Relaxed structures from a DFT study of P on B's site at the B core of the 30° Shockley partial in BP (F-43m)

They can include metastable forms and reference structures, such as a clean host or a free molecule. Learned potentials proposed many of the starting structures, and made any amorphous part.

The defect in the dipole's cell (B287P289, charge -2), relaxed in r2SCAN:
576
Lattice="17.1489 -15.7539 0.7958 16.2748 15.7539 -0.6512 0 0 12.8304" pbc="T T T"
B 10.005 5.543 -0.209
P 10.005 7.53 -0.239
B 11.877 8.182 -0.151
B 22.994 8.2 -0.201
P 13.765 4.904 -0.097
P 19.327 4.912 -0.081
B 15.618 5.56 -0.079
B 21.164 5.577 -0.126
P 15.607 7.525 -0.094
P 21.153 7.533 -0.137
B 17.46 8.18 -0.091
P 17.474 10.144 -0.072
P 11.896 10.156 -0.132
B 13.77 10.803 -0.078
B 19.325 10.799 -0.09
P 17.532 2.289 -0.006
B 13.808 2.939 -0.04
B 19.362 2.95 -0.031
P 13.823 12.77 -0.015
P 19.364 12.764 -0.041
B 15.694 13.429 0.007
P 10.251 -0.357 0.141
P 15.786 -0.333 0.093
P 21.292 -0.324 0.106
B 12.08 0.306 0.095
B 17.611 0.325 0.077
B 10.346 -2.324 0.24
B 21.452 -2.286 0.235
P 23.416 -5.558 0.376
B 8.566 -4.968 0.38
P 8.538 -3.021 0.374
P 25.286 -2.872 0.426
P 6.721 -5.611 0.467
B 25.288 -4.874 0.466
B 4.936 -2.336 0.572
B 27.205 -2.26 0.724
P 5.045 -0.354 0.707
B 3.225 0.32 0.762
P 32.971 -0.337 0.919
P 3.379 2.298 0.947
B 31.16 0.336 0.965
B 5.276 2.939 1.027
P 27.358 -0.288 1.074
P 5.312 4.91 1.102
B 27.594 3.019 1.216
P 27.618 4.961 1.247
B 7.193 5.543 1.259
B 9.07 8.205 1.333
P 9.124 2.222 1.432
P 25.761 2.386 1.404
P 10.957 4.888 1.431
B 23.924 5.607 1.368
P 23.921 7.551 1.372
B 10.987 2.916 1.498
B 22.116 2.972 1.516
P 16.553 4.905 1.535
P 22.091 4.929 1.468
B 12.819 5.555 1.487
B 18.397 5.564 1.523
P 12.812 7.525 1.468
P 18.384 7.523 1.509
B 14.675 8.179 1.505
B 20.228 8.179 1.479
P 14.693 10.147 1.526
P 20.234 10.134 1.497
B 16.554 10.802 1.541
P 14.755 2.283 1.587
P 20.292 2.295 1.577
B 16.595 2.942 1.585
P 16.601 12.767 1.596
B 18.457 13.427 1.588
P 14.975 -13.433 1.743
B 16.831 -12.772 1.738
P 13.021 -0.342 1.711
P 18.536 -0.331 1.7
P 24.045 -0.279 1.693
B 9.29 0.281 1.723
B 14.849 0.319 1.685
B 20.345 0.329 1.678
P 16.872 -10.808 1.801
B 18.733 -10.156 1.822
B 13.186 -10.142 1.845
B 15.035 -7.532 1.841
P 15.017 -5.572 1.834
B 16.862 -4.917 1.828
P 11.274 -2.97 1.842
P 16.814 -2.954 1.785
B 13.104 -2.306 1.79
B 18.654 -2.296 1.788
P 13.19 -8.186 1.866
P 18.747 -8.189 1.85
B 20.61 -7.539 1.895
P 20.599 -5.568 1.882
B 11.316 -4.933 1.881
B 22.46 -4.906 1.944
P 22.42 -2.935 1.88
B 24.272 -2.237 1.937
P 24.355 -8.22 2.037
B 9.496 -7.56 1.955
P 9.485 -5.613 1.962
B 7.634 -2.412 2.021
B 25.745 0.529 1.971
P 26.232 -5.558 2.107
B 5.799 -4.972 2.098
P 5.813 -3.027 2.139
B 28.115 -4.927 2.252
P 28.154 -2.954 2.316
B 5.95 0.303 2.338
B 30.057 -2.316 2.387
P 7.662 -0.524 2.359
P 2.287 -0.339 2.355
B 0.466 0.329 2.4
P 30.245 -0.336 2.545
B 28.465 0.336 2.615
P 6.2 2.255 2.639
P 28.515 2.329 2.761
B 8.124 2.859 2.946
P 8.13 4.859 2.91
B 26.696 5.617 2.871
B 24.83 3.115 2.967
P 24.835 5.016 2.964
B 10.003 5.541 3
P 10.004 7.531 2.968
B 22.997 8.184 3.006
P 11.958 2.264 3.147
P 23.043 2.337 3.117
P 13.764 4.901 3.11
P 19.329 4.912 3.127
B 15.617 5.56 3.129
B 21.168 5.577 3.082
P 15.606 7.524 3.113
P 21.154 7.53 3.07
B 11.875 8.185 3.056
B 17.459 8.18 3.116
P 17.472 10.143 3.135
P 11.892 10.162 3.073
B 13.767 10.805 3.131
B 19.322 10.798 3.118
B 23.075 0.356 3.239
P 17.535 2.288 3.202
B 13.805 2.936 3.168
B 19.368 2.951 3.176
P 13.816 12.773 3.191
P 19.358 12.762 3.168
B 15.688 13.43 3.215
P 17.738 -13.44 3.327
P 15.789 -0.333 3.303
P 21.285 -0.316 3.297
B 12.089 0.301 3.309
B 17.611 0.324 3.288
B 14.076 -12.762 3.371
B 19.611 -12.781 3.355
P 14.105 -10.801 3.427
P 19.657 -10.815 3.425
B 15.954 -10.149 3.414
P 15.963 -8.186 3.44
B 17.816 -7.533 3.449
P 17.801 -5.569 3.441
B 14.087 -4.92 3.438
P 14.043 -2.958 3.396
P 19.606 -2.95 3.414
B 15.877 -2.298 3.377
B 21.45 -2.28 3.438
P 10.254 -0.356 3.362
B 21.531 -10.17 3.49
P 10.425 -8.198 3.538
P 21.548 -8.195 3.514
B 12.265 -7.535 3.481
P 12.249 -5.58 3.474
B 19.653 -4.915 3.465
B 10.344 -2.329 3.452
B 23.419 -7.542 3.608
P 23.42 -5.553 3.579
B 8.573 -4.992 3.6
P 8.543 -3.052 3.594
P 25.3 -2.873 3.618
P 6.723 -5.623 3.674
B 25.293 -4.872 3.663
B 4.928 -2.338 3.781
B 27.234 -2.268 3.912
P 5.009 -0.349 3.912
B 25.794 0.529 3.871
B 3.205 0.324 3.982
P 32.956 -0.336 4.137
P 27.479 -0.299 4.165
B 31.139 0.334 4.179
P 3.374 2.304 4.158
B 5.27 2.947 4.234
P 5.309 4.917 4.311
B 27.616 3.029 4.388
P 27.627 4.967 4.442
P 25.791 2.393 4.46
B 7.191 5.547 4.467
B 9.069 8.211 4.539
P 9.122 2.217 4.645
P 10.955 4.887 4.638
B 23.925 5.619 4.595
P 23.922 7.555 4.597
B 10.989 2.911 4.706
B 22.126 2.979 4.724
P 16.555 4.907 4.741
P 22.095 4.935 4.679
B 12.819 5.553 4.693
B 18.398 5.565 4.729
P 12.811 7.524 4.673
P 18.383 7.524 4.715
B 14.675 8.178 4.712
B 20.227 8.178 4.686
P 14.692 10.144 4.731
P 20.23 10.131 4.704
B 16.553 10.8 4.748
P 24.172 -0.265 4.776
P 14.759 2.284 4.793
P 20.303 2.302 4.786
B 16.599 2.945 4.792
P 16.598 12.764 4.801
B 18.451 13.426 4.795
B 16.829 -12.772 4.947
P 13.042 -0.343 4.913
P 18.556 -0.328 4.908
B 14.86 0.32 4.891
B 20.377 0.336 4.885
P 14.973 -13.434 4.951
P 16.872 -10.807 5.008
B 18.733 -10.153 5.03
B 13.192 -10.137 5.047
B 15.038 -7.529 5.048
P 15.021 -5.57 5.041
B 16.865 -4.914 5.036
P 11.287 -2.978 5.045
P 16.819 -2.952 4.993
B 13.114 -2.309 4.996
B 18.66 -2.293 4.996
B 9.301 0.273 4.976
P 13.194 -8.184 5.072
P 18.748 -8.186 5.057
B 20.612 -7.533 5.102
P 20.604 -5.561 5.088
B 11.323 -4.94 5.087
B 22.468 -4.895 5.148
P 22.438 -2.918 5.081
B 24.304 -2.221 5.125
P 24.354 -8.215 5.244
B 9.504 -7.574 5.164
P 9.499 -5.639 5.167
B 7.634 -2.446 5.245
P 26.23 -5.55 5.314
B 5.795 -4.981 5.304
P 5.802 -3.036 5.348
B 28.112 -4.921 5.463
P 28.151 -2.945 5.526
B 5.918 0.305 5.541
B 30.048 -2.311 5.598
P 7.632 -0.548 5.593
P 2.273 -0.339 5.561
B 0.47 0.332 5.601
P 30.183 -0.326 5.764
B 28.352 0.363 5.824
P 6.194 2.263 5.849
P 28.487 2.338 5.961
B 24.888 2.989 6.146
P 8.129 4.866 6.117
B 26.709 5.601 6.075
B 8.126 2.868 6.153
P 24.867 4.95 6.157
B 10.003 5.545 6.206
P 10.004 7.536 6.175
B 22.993 8.193 6.214
P 23.071 2.328 6.314
P 13.767 4.906 6.317
P 19.33 4.915 6.333
B 15.62 5.562 6.336
B 21.166 5.58 6.288
P 15.606 7.526 6.321
P 21.153 7.532 6.277
B 11.877 8.184 6.261
B 17.459 8.18 6.324
P 17.469 10.143 6.344
P 11.896 10.158 6.276
B 13.77 10.804 6.335
B 19.319 10.795 6.326
B 23.202 0.377 6.401
P 11.97 2.271 6.351
P 17.54 2.291 6.408
B 13.814 2.941 6.374
B 19.372 2.956 6.382
P 13.824 12.77 6.391
P 19.348 12.759 6.376
B 15.693 13.43 6.418
P 17.74 -13.438 6.534
P 15.798 -0.333 6.509
P 21.36 -0.31 6.481
B 12.129 0.308 6.503
B 17.623 0.326 6.493
B 14.065 -12.765 6.575
B 19.609 -12.776 6.564
P 14.101 -10.802 6.634
P 19.657 -10.811 6.633
B 15.953 -10.149 6.622
P 15.963 -8.185 6.648
P 17.805 -5.565 6.648
B 14.091 -4.921 6.646
P 14.048 -2.96 6.604
P 19.617 -2.942 6.621
B 15.881 -2.298 6.584
B 21.47 -2.273 6.643
P 10.329 -0.362 6.564
B 21.53 -10.167 6.7
P 10.428 -8.21 6.747
P 21.548 -8.191 6.723
B 12.268 -7.54 6.689
B 17.818 -7.531 6.657
P 12.252 -5.584 6.683
B 19.66 -4.909 6.673
B 10.366 -2.342 6.656
B 23.419 -7.537 6.815
P 23.42 -5.546 6.788
B 8.584 -5.028 6.791
P 8.574 -3.11 6.786
P 25.294 -2.858 6.832
P 6.721 -5.623 6.881
B 25.292 -4.863 6.875
B 4.912 -2.342 6.986
B 27.219 -2.261 7.129
P 4.962 -0.344 7.116
B 3.171 0.33 7.19
P 32.97 -0.336 7.325
P 27.419 -0.29 7.434
B 31.17 0.338 7.354
P 3.367 2.307 7.368
B 5.271 2.943 7.449
P 5.309 4.916 7.52
B 27.616 3.023 7.616
P 27.628 4.966 7.658
B 7.191 5.548 7.676
B 9.069 8.213 7.748
P 9.143 2.231 7.846
P 25.777 2.431 7.77
P 10.961 4.896 7.844
B 23.93 5.61 7.777
P 23.925 7.55 7.789
B 11.001 2.924 7.909
B 22.134 2.98 7.922
P 16.557 4.908 7.949
P 22.098 4.933 7.878
B 12.823 5.559 7.901
B 18.401 5.566 7.937
P 12.813 7.529 7.882
P 18.385 7.524 7.924
B 14.676 8.182 7.92
B 20.229 8.178 7.894
P 14.691 10.148 7.941
P 20.234 10.133 7.911
P 14.763 2.286 8.001
P 20.31 2.304 7.987
B 16.603 2.946 7.999
B 16.551 10.802 7.957
P 16.595 12.768 8.012
B 18.448 13.427 8.006
P 14.981 -13.431 8.149
P 7.659 -0.551 8.083
P 13.048 -0.343 8.124
P 18.573 -0.326 8.104
P 24.063 -0.272 8.066
B 9.378 0.286 8.138
B 14.868 0.321 8.099
B 20.403 0.343 8.076
B 16.832 -12.769 8.151
P 16.873 -10.805 8.215
B 18.734 -10.152 8.238
B 16.868 -4.913 8.244
P 16.823 -2.949 8.201
B 13.118 -2.309 8.203
B 18.667 -2.29 8.202
B 25.797 0.552 8.16
B 13.193 -10.138 8.257
P 13.194 -8.184 8.281
P 18.749 -8.185 8.266
B 15.039 -7.529 8.257
B 20.612 -7.532 8.311
P 15.022 -5.569 8.25
P 20.605 -5.56 8.298
B 11.325 -4.942 8.295
P 11.293 -2.98 8.258
P 22.435 -2.921 8.298
B 9.505 -7.576 8.37
P 9.5 -5.64 8.377
B 22.468 -4.895 8.36
B 7.655 -2.451 8.388
B 24.294 -2.227 8.356
P 24.354 -8.212 8.453
P 26.231 -5.545 8.525
B 5.8 -4.976 8.51
P 5.812 -3.028 8.546
B 28.119 -4.931 8.665
P 28.169 -2.963 8.721
B 5.998 0.287 8.705
B 30.069 -2.317 8.797
P 2.262 -0.339 8.779
B 0.448 0.331 8.818
P 30.283 -0.336 8.936
B 28.513 0.347 8.989
P 6.219 2.248 9.047
P 28.531 2.334 9.166
P 8.134 4.863 9.322
B 26.703 5.614 9.286
B 8.137 2.862 9.358
B 24.83 3.109 9.36
P 24.84 5.018 9.373
B 10.006 5.546 9.413
P 10.004 7.535 9.384
B 23 8.182 9.421
P 23.042 2.345 9.535
P 13.767 4.906 9.524
P 19.332 4.912 9.541
B 15.62 5.562 9.543
B 21.171 5.573 9.496
P 15.607 7.526 9.528
P 21.157 7.528 9.486
B 11.876 8.186 9.471
B 17.46 8.181 9.531
P 11.893 10.162 9.49
B 13.767 10.806 9.547
B 19.324 10.8 9.532
P 11.966 2.272 9.559
P 17.543 2.291 9.615
B 13.813 2.941 9.581
B 19.375 2.953 9.589
P 17.473 10.145 9.55
P 13.817 12.773 9.609
P 19.362 12.765 9.58
B 15.688 13.431 9.634
P 17.733 -13.439 9.744
P 15.801 -0.332 9.716
P 21.308 -0.309 9.714
B 12.103 0.307 9.705
B 17.632 0.327 9.698
B 23.101 0.372 9.661
B 14.088 -12.759 9.78
B 19.606 -12.778 9.776
P 14.11 -10.799 9.841
P 19.655 -10.812 9.843
B 15.957 -10.146 9.83
P 14.047 -2.957 9.815
P 19.615 -2.944 9.831
B 15.882 -2.297 9.792
P 10.288 -0.36 9.765
B 21.531 -10.169 9.908
P 15.965 -8.184 9.856
P 21.549 -8.191 9.931
B 12.268 -7.536 9.898
B 17.818 -7.53 9.866
P 12.251 -5.58 9.893
P 17.804 -5.566 9.857
B 14.09 -4.919 9.854
B 19.658 -4.911 9.883
B 10.358 -2.332 9.858
B 21.465 -2.273 9.859
P 10.427 -8.198 9.959
B 23.421 -7.535 10.024
P 23.422 -5.544 10
B 8.577 -4.996 9.989
P 8.559 -3.058 9.983
P 25.302 -2.844 10.046
P 6.726 -5.623 10.087
B 25.299 -4.856 10.091
B 4.934 -2.335 10.19
P 25.812 0.432 10.153
B 27.269 -2.305 10.331
P 5.037 -0.348 10.317
B 3.213 0.32 10.38
P 27.689 -0.371 10.579
P 32.952 -0.336 10.561
B 31.133 0.335 10.602
P 3.378 2.297 10.57
B 5.282 2.931 10.651
P 5.313 4.908 10.724
B 27.639 3.025 10.801
P 25.795 2.474 10.892
P 27.63 4.971 10.86
B 7.193 5.545 10.881
B 23.927 5.606 11.013
P 23.922 7.551 11.015
B 9.07 8.208 10.957
P 9.141 2.226 11.055
B 10.996 2.922 11.119
B 22.118 2.968 11.147
P 10.961 4.894 11.052
P 22.094 4.927 11.098
B 12.822 5.558 11.108
B 18.399 5.564 11.144
P 12.814 7.527 11.09
P 18.385 7.524 11.131
B 14.676 8.18 11.128
B 20.23 8.179 11.1
P 14.694 10.147 11.148
P 20.236 10.135 11.117
P 14.758 2.285 11.208
P 20.296 2.299 11.205
B 16.599 2.944 11.206
P 16.555 4.907 11.156
B 16.555 10.801 11.164
P 16.603 12.766 11.218
B 18.46 13.428 11.21
P 7.623 -0.526 11.305
P 13.026 -0.341 11.333
P 18.557 -0.328 11.323
P 23.986 -0.305 11.344
B 9.344 0.283 11.342
B 14.854 0.321 11.305
B 20.376 0.336 11.305
P 14.97 -13.434 11.368
B 16.827 -12.772 11.366
P 16.871 -10.808 11.425
B 18.732 -10.155 11.447
P 16.818 -2.951 11.409
B 13.108 -2.306 11.411
B 18.66 -2.293 11.413
B 13.196 -10.138 11.464
P 13.193 -8.183 11.489
P 18.747 -8.188 11.474
B 15.038 -7.53 11.465
B 20.61 -7.536 11.519
P 15.02 -5.57 11.459
P 20.602 -5.566 11.507
B 11.318 -4.934 11.503
B 16.865 -4.914 11.452
P 11.279 -2.972 11.466
P 22.433 -2.93 11.505
B 9.497 -7.561 11.582
P 9.487 -5.614 11.587
B 22.463 -4.906 11.574
B 7.648 -2.413 11.603
B 24.292 -2.233 11.57
P 24.355 -8.217 11.66
P 26.229 -5.553 11.736
B 5.802 -4.971 11.716
P 5.821 -3.024 11.752
B 28.113 -4.932 11.886
P 28.156 -2.962 11.963
B 30.048 -2.315 12.022
P 2.294 -0.339 11.976
B 0.478 0.329 12.021
B 6.007 0.292 11.958
P 30.184 -0.328 12.204
B 28.347 0.37 12.299
P 6.215 2.249 12.261
P 28.48 2.342 12.395
P 8.133 4.861 12.53
B 26.701 5.597 12.495
B 8.131 2.863 12.565
B 24.867 2.942 12.601
P 24.862 4.93 12.581
P 23.039 2.303 12.748
P 11.96 2.269 12.769
B 23.087 0.351 12.912
P 17.742 -13.44 12.95
B 14.062 -12.767 12.997
B 19.613 -12.782 12.978
P 19.658 -10.816 13.048
B 15.951 -10.151 13.039
P 14.039 -2.958 13.021
P 19.607 -2.951 13.039
B 15.874 -2.298 13
P 14.099 -10.804 13.053
B 21.532 -10.174 13.113
P 15.961 -8.187 13.064
P 21.548 -8.197 13.137
B 12.262 -7.54 13.105
B 17.815 -7.534 13.073
P 12.245 -5.581 13.1
P 17.8 -5.57 13.065
B 14.085 -4.92 13.061
B 19.653 -4.916 13.09
P 10.42 -8.205 13.164
B 23.419 -7.544 13.232
